LiAgAl2Sn2Se8 in Imm2
functional: r2SCAN
density: 5.206 g/cm3
mean nearest-neighbour (NN) spacing: 2.578 Å
a-axis length: 7.647 Å
b-axis length: 7.912 Å
cell parameter along the c axis: 10.94 Å
Ag–neighbour distance averaged over the 4 closest atoms: 2.582 Å

RbLiSnBrCl₅ in P1, #1
functional: HSE06
density: 2.750 g/cm3
mean nearest-neighbour (NN) spacing: 2.572 Å
a-axis length: 6.555 Å
b-axis length: 6.664 Å
cell parameter along the c axis: 7.416 Å
Cl–neighbour distance averaged over the 2 closest atoms: 2.512 Å

Sr₃PtAlIn₂Sn₂ in Amm2, #38
functional: r2SCAN
density: 6.525 g/cm3
mean nearest-neighbour (NN) spacing: 2.992 Å
a-axis length: 4.685 Å
b-axis length: 13.55 Å
cell parameter along the c axis: 7.633 Å
In–neighbour distance averaged over the 6 closest atoms: 3.042 Å

Ag₂HgGeSOTe₂ in P1, #1
functional: PBEsol
density: 7.117 g/cm3
mean nearest-neighbour (NN) spacing: 2.292 Å
a-axis length: 5.197 Å
b-axis length: 5.949 Å
cell parameter along the c axis: 6.898 Å
S–neighbour distance averaged over the 4 closest atoms: 2.482 Å

Cu₄ZnHgSn₂Se₄Te₄ in Amm2, #38
functional: r2SCAN
density: 6.166 g/cm3
mean nearest-neighbour (NN) spacing: 2.515 Å
a-axis length: 8.509 Å
b-axis length: 8.442 Å
cell parameter along the c axis: 11.88 Å
Hg–neighbour distance averaged over the 4 closest atoms: 2.750 Å

Ir4Mg2CdSi in Fmm2
functional: r2SCAN
density: 13.69 g/cm3
mean nearest-neighbour (NN) spacing: 2.611 Å
Cd–neighbour distance averaged over the 8 closest atoms: 2.762 Å
Mg–neighbour distance averaged over the 8 closest atoms: 2.667 Å

La₃Y₅Bi₄As₂Te₂ in Cm, #8
functional: r2SCAN
density: 7.001 g/cm3
mean nearest-neighbour (NN) spacing: 3.076 Å
a-axis length: 15.41 Å
b-axis length: 8.878 Å
cell parameter along the c axis: 8.912 Å
β (conventional cell): 125.1 degrees

Zn₃Cd₂HgTe₆ in Cm, #8
functional: HSE06
density: 5.986 g/cm3
mean nearest-neighbour (NN) spacing: 2.721 Å
a-axis length: 16.63 Å
b-axis length: 4.474 Å
cell parameter along the c axis: 10.74 Å
β (conventional cell): 105.6 degrees